Calculated properties

When Ca3H2S2 (R-3m) is calculated with DFT (r2SCAN), the net spin moment is 0.00 Bohr magnetons per atom.

We ran DFT (PBE) on ZrN/2.3 nm HfO$_{2}$/0.7 nm SiO$_{2}$ (cap plane: 1 Ti + 1 Zr, O-plane vacancies: 3, contact-plane vacancies: 4) and found that its work of separation W$_{sep}$ is 8.74 J/m².

We ran DFT (r2SCAN) on Na2MgF4 (I4/mmm) and found that its formation energy from the elements is -3.29 eV per atom.

We ran r2SCAN+rVV10 on a rhombohedral CdGaI$_{3}$(10$\bar{1}$1) slab (R$\bar{3}$) and found that its surface energy is 0.22 J/m².